Calculated properties

compound & symmetry & case & theory & work function φ [eV] \\
\hline
orthorhombic ordered Sb2Se1.5Te1.5 & Immm & (010) facet, 9.1 Å thin film & HSE & 4.31 \\